First-principles data

compound  theory  remark  result
cubic Li₂Se(110) on cubic Li₂S(110), coincidence cell 3  r²SCAN+rVV10 with HSE06 band edges  -  valence-band edge of Li₂Se above that of Li₂S 0.762 eV; conduction-band edge of Li₂Se above that of Li₂S 0.114 eV
β-TeO₃(011̄2) on orthorhombic GeAsSe(001), coincidence cell 2  r²SCAN+rVV10 with HSE06 band edges  -  valence-band edge of TeO₃ above that of GeAsSe -1.43 eV; conduction-band edge of TeO₃ above that of GeAsSe -0.561 eV
hexagonal ZnO(112̄0) on orthorhombic AlGaN₂(100) [wurtzite (11-20)], coincidence cell 3  r²SCAN+rVV10 with HSE06 band edges  -  valence-band edge of ZnO above that of AlGaN₂ -0.614 eV; conduction-band edge of ZnO above that of AlGaN₂ -2.48 eV
F-43m ScNiBi(110) on P42/nmc HfO2(100)  r²SCAN+rVV10 with HSE06 band edges  -  valence-band edge of ScNiBi above that of HfO₂ 5.06 eV; conduction-band edge of ScNiBi above that of HfO₂ -1.04 eV
P63/mmc BN(0001) on P63/mmc WSe2(0001)  r²SCAN+rVV10 with HSE06 band edges  -  valence-band edge of BN above that of WSe₂ -1.66 eV; conduction-band edge of BN above that of WSe₂ 2.44 eV
P42/nmc ZrO2(100) on P21/m ZrSe3(001), fit 2  r²SCAN+rVV10 with HSE06 band edges  -  valence-band edge of ZrO₂ above that of ZrSe₃ -0.500 eV; conduction-band edge of ZrO₂ above that of ZrSe₃ 4.25 eV
cubic GaAs(111)A on rhombohedral Sb₂TeSe₂(0001), coincidence cell 2  r²SCAN+rVV10 with HSE06 band edges  -  valence-band edge of GaAs above that of Sb₂TeSe₂ 0.752 eV; conduction-band edge of GaAs above that of Sb₂TeSe₂ 1.55 eV
tetragonal ZnF₂(110) on trirutile Bi₂MgO₆(110), coincidence cell 2  r²SCAN+rVV10 with HSE06 band edges  -  valence-band edge of ZnF₂ above that of Bi₂MgO₆ -1.03 eV; conduction-band edge of ZnF₂ above that of Bi₂MgO₆ 4.05 eV
F-43m ZnTe(110) on I-42d CuInTe2(110)  r²SCAN+rVV10 with HSE06 band edges  -  valence-band edge of ZnTe above that of CuInTe₂ -0.371 eV; conduction-band edge of ZnTe above that of CuInTe₂ 0.832 eV
cubic AlP(110) on tetragonal CdGeAs₂(100)  r²SCAN+rVV10 with HSE06 band edges  -  valence-band edge of AlP above that of CdGeAs₂ -1.18 eV; conduction-band edge of AlP above that of CdGeAs₂ 0.633 eV
cubic KZnF₃(100) on tetragonal Bi₂O₂Se(103)  r²SCAN+rVV10 with HSE06 band edges  -  valence-band edge of KZnF₃ above that of Bi₂O₂Se -2.06 eV; conduction-band edge of KZnF₃ above that of Bi₂O₂Se 3.37 eV
Pnma Sr3GeO(010) on I23 Bi12SiO20(100)  r²SCAN+rVV10 with HSE06 band edges  -  valence-band edge of Sr₃GeO above that of Bi₁₂SiO₂₀ 2.67 eV; conduction-band edge of Sr₃GeO above that of Bi₁₂SiO₂₀ -0.0458 eV
rhombohedral AlF₃(101̄1) on SiO₂(101) [I4̄2d], coincidence cell 3  r²SCAN+rVV10 with HSE06 band edges  -  valence-band edge of AlF₃ above that of SiO₂ -2.28 eV; conduction-band edge of AlF₃ above that of SiO₂ 0.642 eV
scheelite-type CaZnF₄(001) on pyrochlore Gd₂Ti₂O₇(100)  r²SCAN+rVV10 with HSE06 band edges  4f levels left out  valence-band edge of CaZnF₄ above that of Gd₂Ti₂O₇ -3.30 eV; conduction-band edge of CaZnF₄ above that of Gd₂Ti₂O₇ 0.0292 eV
cubic SnF₃(100) on cubic PbS(100)  r²SCAN+rVV10 with HSE06 band edges  -  valence-band edge of SnF₃ above that of PbS -3.63 eV; conduction-band edge of SnF₃ above that of PbS -0.0979 eV
trigonal CaO₂H₂(0001) on c-BN(100), coincidence cell 2  r²SCAN+rVV10 with HSE06 band edges  -  valence-band edge of CaO₂H₂ above that of BN -2.51 eV; conduction-band edge of CaO₂H₂ above that of BN -2.16 eV
cubic KCl(100) on tetragonal PbTiO₃(100)  r²SCAN+rVV10 with HSE06 band edges  -  valence-band edge of KCl above that of PbTiO₃ -1.53 eV; conduction-band edge of KCl above that of PbTiO₃ 2.21 eV
F-43m InSb(110) on F-43m YPtSb(110)  r²SCAN+rVV10 with HSE06 band edges  -  valence-band edge of InSb above that of YPtSb -0.728 eV; conduction-band edge of InSb above that of YPtSb -1.28 eV
cubic KBr(100) on orthorhombic Te₂SO₇(010)  r²SCAN+rVV10 with HSE06 band edges  -  valence-band edge of KBr above that of Te₂SO₇ 2.59 eV; conduction-band edge of KBr above that of Te₂SO₇ 3.28 eV
trigonal MgBr₂(0001) on β-KBiS₂(101̄4)  r²SCAN+rVV10 with HSE06 band edges  -  valence-band edge of MgBr₂ above that of KBiS₂ -2.77 eV; conduction-band edge of MgBr₂ above that of KBiS₂ 1.00 eV
rock-salt MgO(100) on orthorhombic Rb₂PtS₂(011)  r²SCAN+rVV10 with HSE06 band edges  -  valence-band edge of MgO above that of Rb₂PtS₂ -2.21 eV; conduction-band edge of MgO above that of Rb₂PtS₂ 2.07 eV
R-3m RbLuO2(0001) on R-3m RbTmS2(0001), fit 2  r²SCAN+rVV10 with HSE06 band edges  4f levels left out  valence-band edge of RbLuO₂ above that of RbTmS₂ -0.521 eV; conduction-band edge of RbLuO₂ above that of RbTmS₂ 1.47 eV
Fm-3m KBr(100) on I4/mmm Rb2CaH4(001)  r²SCAN+rVV10 with HSE06 band edges  -  valence-band edge of KBr above that of Rb₂CaH₄ -0.878 eV; conduction-band edge of KBr above that of Rb₂CaH₄ 0.211 eV
rhombohedral ZnPtF₆(011̄2) on hexagonal WS₂(0001)  r²SCAN+rVV10 with HSE06 band edges  -  valence-band edge of ZnPtF₆ above that of WS₂ -3.56 eV; conduction-band edge of ZnPtF₆ above that of WS₂ -0.801 eV